Simulation summary

[r²SCAN+rVV10] K2UZr2Te6 (C2/m): EFG tensor eigenvalue V_zz for K = -1.05 ×10²¹ V/m², potassium electric field gradient (EFG) asymmetry parameter = 0.24, size of the K NMR quadrupolar coupling C_Q = 1.53 MHz, highest ν_NQR(K) = 0.772 MHz, EFG tensor eigenvalue V_zz for Zr = -2.59 ×10²¹ V/m², zirconium electric field gradient (EFG) asymmetry parameter = 0.00
[r2SCAN meta-GGA] Ba2MgAg2 (C2/m): EFG tensor eigenvalue V_zz for Mg = 0.39 ×10²¹ V/m², magnesium electric field gradient (EFG) asymmetry parameter = 0.93, size of the Mg NMR quadrupolar coupling C_Q = 1.90 MHz, highest ν_NQR(Mg) = 0.507 MHz
[r²SCAN+U] Ni2SiO4 (Fd-3m): EFG tensor eigenvalue V_zz for O = 7.58 ×10²¹ V/m², oxygen electric field gradient (EFG) asymmetry parameter = 0.00, size of the O NMR quadrupolar coupling C_Q = 4.69 MHz, highest ν_NQR(O) = 1.41 MHz
[r2SCAN meta-GGA] RbKTeO3 (P-3): EFG tensor eigenvalue V_zz for Rb = 0.99 ×10²¹ V/m², rubidium electric field gradient (EFG) asymmetry parameter = 0.00, size of the Rb NMR quadrupolar coupling C_Q = 3.18 MHz, highest ν_NQR(Rb) = 1.59 MHz, EFG tensor eigenvalue V_zz for Te = -38.7 ×10²¹ V/m², tellurium electric field gradient (EFG) asymmetry parameter = 0.00
[r2SCAN meta-GGA] Ba6RhPdIn (P312): EFG tensor eigenvalue V_zz for Ba = 7.58 ×10²¹ V/m², barium electric field gradient (EFG) asymmetry parameter = 0.91, size of the Ba NMR quadrupolar coupling C_Q = 43.2 MHz, highest ν_NQR(Ba) = 24.5 MHz, EFG tensor eigenvalue V_zz for Rh = -0.29 ×10²¹ V/m², rhodium electric field gradient (EFG) asymmetry parameter = 0.00
[r2SCAN meta-GGA] La2Co4GeSi3 (P4mm): EFG tensor eigenvalue V_zz for Ge = 8.39 ×10²¹ V/m², germanium electric field gradient (EFG) asymmetry parameter = 0.12, size of the Ge NMR quadrupolar coupling C_Q = 39.8 MHz, highest ν_NQR(Ge) = 6.62 MHz
[r²SCAN+U] LiCuCoF6 (P42nm): EFG tensor eigenvalue V_zz for Li = -0.12 ×10²¹ V/m², lithium electric field gradient (EFG) asymmetry parameter = 0.14, size of the Li NMR quadrupolar coupling C_Q = 0.116 MHz, highest ν_NQR(Li) = 0.058 MHz, EFG tensor eigenvalue V_zz for Cu = 29.1 ×10²¹ V/m², copper electric field gradient (EFG) asymmetry parameter = 0.19
[r²SCAN+U+rVV10] Rb2InTiCl6 (P2_1/c): EFG tensor eigenvalue V_zz for Rb = -1.92 ×10²¹ V/m², rubidium electric field gradient (EFG) asymmetry parameter = 0.45, size of the Rb NMR quadrupolar coupling C_Q = 6.20 MHz, highest ν_NQR(Rb) = 3.20 MHz, EFG tensor eigenvalue V_zz for In = 1.44 ×10²¹ V/m², indium electric field gradient (EFG) asymmetry parameter = 0.58
[r²SCAN+rVV10] BaPtAuSb2 (P2_1/m): EFG tensor eigenvalue V_zz for Ba = 1.56 ×10²¹ V/m², barium electric field gradient (EFG) asymmetry parameter = 0.24, size of the Ba NMR quadrupolar coupling C_Q = 8.91 MHz, highest ν_NQR(Ba) = 4.50 MHz
[r²SCAN+rVV10] rhombohedral Bi2Te3: EFG tensor eigenvalue V_zz for Bi = 3.10 ×10²¹ V/m², bismuth electric field gradient (EFG) asymmetry parameter = 0.00, size of the Bi NMR quadrupolar coupling C_Q = 31.7 MHz, highest ν_NQR(Bi) = 5.28 MHz
[r2SCAN meta-GGA] Rb2AgHgF6 (Fm-3m): EFG tensor eigenvalue V_zz for Rb = 0.01 ×10²¹ V/m², EFG tensor eigenvalue V_zz for Ag = 0.04 ×10²¹ V/m², EFG tensor eigenvalue V_zz for F = 13.2 ×10²¹ V/m², fluorine electric field gradient (EFG) asymmetry parameter = 0.00
[r2SCAN meta-GGA] Ni2PdTe4 (Fd-3m): EFG tensor eigenvalue V_zz for Ni = -1.48 ×10²¹ V/m², nickel electric field gradient (EFG) asymmetry parameter = 0.00, size of the Ni NMR quadrupolar coupling C_Q = 5.80 MHz, highest ν_NQR(Ni) = 2.90 MHz, EFG tensor eigenvalue V_zz for Pd = 0.00 ×10²¹ V/m², EFG tensor eigenvalue V_zz for Te = 3.83 ×10²¹ V/m²
[r2SCAN meta-GGA] RhZn2 (I4_1/amd): EFG tensor eigenvalue V_zz for Rh = 5.20 ×10²¹ V/m², rhodium electric field gradient (EFG) asymmetry parameter = 0.17
[r2SCAN meta-GGA] BaAg10Zn2 (Fmmm): EFG tensor eigenvalue V_zz for Ba = 2.94 ×10²¹ V/m², barium electric field gradient (EFG) asymmetry parameter = 0.92, size of the Ba NMR quadrupolar coupling C_Q = 16.7 MHz, highest ν_NQR(Ba) = 9.48 MHz, EFG tensor eigenvalue V_zz for Zn = -2.31 ×10²¹ V/m², zinc electric field gradient (EFG) asymmetry parameter = 0.84
[r²SCAN+rVV10] HgBiAs (Cmcm): EFG tensor eigenvalue V_zz for Bi = 25.4 ×10²¹ V/m², bismuth electric field gradient (EFG) asymmetry parameter = 0.51, size of the Bi NMR quadrupolar coupling C_Q = 259 MHz, highest ν_NQR(Bi) = 42.2 MHz, EFG tensor eigenvalue V_zz for As = -2.73 ×10²¹ V/m², arsenic electric field gradient (EFG) asymmetry parameter = 0.47
[r2SCAN meta-GGA] BiPaSi2O8 (I-4m2): EFG tensor eigenvalue V_zz for Bi = -0.99 ×10²¹ V/m², bismuth electric field gradient (EFG) asymmetry parameter = 0.00, size of the Bi NMR quadrupolar coupling C_Q = 10.1 MHz, highest ν_NQR(Bi) = 1.68 MHz, EFG tensor eigenvalue V_zz for Pa = -21.7 ×10²¹ V/m², protactinium electric field gradient (EFG) asymmetry parameter = 0.00
[r2SCAN meta-GGA] Sr2AgF6 (Cmce): EFG tensor eigenvalue V_zz for Ag = -9.29 ×10²¹ V/m², silver electric field gradient (EFG) asymmetry parameter = 0.18, EFG tensor eigenvalue V_zz for Sr = -1.12 ×10²¹ V/m², strontium electric field gradient (EFG) asymmetry parameter = 0.86, size of the Sr NMR quadrupolar coupling C_Q = 8.23 MHz, highest ν_NQR(Sr) = 1.28 MHz
[r2SCAN meta-GGA] Ba6Ru3O12Cl2 (P-3m1): EFG tensor eigenvalue V_zz for Cl = -0.41 ×10²¹ V/m², chlorine electric field gradient (EFG) asymmetry parameter = 0.00, size of the Cl NMR quadrupolar coupling C_Q = 0.813 MHz, highest ν_NQR(Cl) = 0.406 MHz
[r2SCAN meta-GGA] MnCu8 (I4/mmm): EFG tensor eigenvalue V_zz for Mn = -0.69 ×10²¹ V/m², manganese electric field gradient (EFG) asymmetry parameter = 0.00, size of the Mn NMR quadrupolar coupling C_Q = 5.53 MHz, highest ν_NQR(Mn) = 1.66 MHz
[r2SCAN meta-GGA] CaGaB3O7 (Cmme): EFG tensor eigenvalue V_zz for Ca = -2.96 ×10²¹ V/m², calcium electric field gradient (EFG) asymmetry parameter = 0.95, size of the Ca NMR quadrupolar coupling C_Q = 2.92 MHz, highest ν_NQR(Ca) = 0.565 MHz, EFG tensor eigenvalue V_zz for Ga = -9.35 ×10²¹ V/m², gallium electric field gradient (EFG) asymmetry parameter = 0.72
[r²SCAN+U] Cs4KPu3O12 (I4/m): EFG tensor eigenvalue V_zz for Cs = 11.0 ×10²¹ V/m², cesium electric field gradient (EFG) asymmetry parameter = 0.20, size of the Cs NMR quadrupolar coupling C_Q = 0.915 MHz, highest ν_NQR(Cs) = 0.195 MHz, EFG tensor eigenvalue V_zz for K = -0.72 ×10²¹ V/m², potassium electric field gradient (EFG) asymmetry parameter = 0.00
[r²SCAN+rVV10] Rb3YSb2Se6 (C2/m): EFG tensor eigenvalue V_zz for Y = 2.26 ×10²¹ V/m², yttrium electric field gradient (EFG) asymmetry parameter = 0.04, EFG tensor eigenvalue V_zz for Sb = -1.16 ×10²¹ V/m², antimony electric field gradient (EFG) asymmetry parameter = 0.01, size of the Sb NMR quadrupolar coupling C_Q = 15.2 MHz, highest ν_NQR(Sb) = 4.57 MHz
[r²SCAN+rVV10] C14H11CdClN4S (P-1): EFG tensor eigenvalue V_zz for Cl = -7.03 ×10²¹ V/m², chlorine electric field gradient (EFG) asymmetry parameter = 0.52, size of the Cl NMR quadrupolar coupling C_Q = 13.9 MHz, highest ν_NQR(Cl) = 7.24 MHz
[r2SCAN meta-GGA] SrRhAsO6 (P312): EFG tensor eigenvalue V_zz for Sr = -5.43 ×10²¹ V/m², strontium electric field gradient (EFG) asymmetry parameter = 0.00, size of the Sr NMR quadrupolar coupling C_Q = 40.1 MHz, highest ν_NQR(Sr) = 6.68 MHz, EFG tensor eigenvalue V_zz for Rh = -15.6 ×10²¹ V/m², rhodium electric field gradient (EFG) asymmetry parameter = 0.00